{"compound": "Pt₂Ga₂Al", "space_group": "#164", "system": "(10-10) face, 11.0 Å thick", "method": "r2SCAN meta-GGA", "⟨dNN⟩ [angstrom]": 2.493, "distance between the top and bottom atomic planes of the slab [angstrom]": 9.815, "minimum interatomic distance [angstrom]": 2.448}
{"compound": "NiAg8", "space_group": "I4/mmm", "system": "(110) surface, 6.0 Å film", "method": "r2SCAN meta-GGA", "⟨dNN⟩ [angstrom]": 2.776, "distance between the top and bottom atomic planes of the slab [angstrom]": 3.931, "minimum interatomic distance [angstrom]": 2.765}
{"compound": "V₂Ni₁₃", "space_group": "#2", "system": "(100) face, 8.5 Å thick", "method": "r2SCAN meta-GGA", "⟨dNN⟩ [angstrom]": 2.383, "distance between the top and bottom atomic planes of the slab [angstrom]": 7.924, "minimum interatomic distance [angstrom]": 2.356}
{"compound": "Y₄CTe₂", "space_group": "#12", "system": "(001) face, 7.3 Å thick", "method": "r2SCAN meta-GGA", "⟨dNN⟩ [angstrom]": 2.619, "distance between the top and bottom atomic planes of the slab [angstrom]": 4.760, "minimum interatomic distance [angstrom]": 2.337}